PBEsol on r2SCAN geometries gives vanadium diffusion via vacancies in orthorhombic dinickel silicide (Ni2Si) [Pnma] (Ni-site species + V_Ni pair, cell setting with b < a < c) a local magnetic moment on V in the transition state of 0 Bohr magnetons.
RPBE on r2SCAN geometries predicts that vanadium diffusion via vacancies in trigonal Ni2Al3 [P-3m1] (occupying the Al lattice site, associated with a missing Al atom) has a local magnetic moment on V in the transition state of 0.76 Bohr magnetons.